formula  space group  case  theory  max. atomic spin moment m$_s$ [Bohr magnetons]
monoclinic NaRuO$_3$  P2$_1$/m  -  HSE06  0.499
rhombohedral NaCeS$_2$  R-3m  in the NaCeSe$_2$ lattice  LDA  0.875